Simulation summary

HSE06 gives Zr2InN in P63/mmc (+2% biaxial strain in the (11-20) plane) a volume per atom of 17.8 Å³/atom.
LDA+U+SOC predicts that half-Heusler ErPtBi (+2% biaxial strain in the (001) plane) (remark: doubtful: the cells may be in different spin or electronic states, so their differences needn't come from the stated change) has a D(E) averaged from about 0.2 eV below to about 0.2 eV above EF of 0.862 states/eV per atom and a maximum on-site orbital magnetic moment (absolute value) of 4.494 μ_B.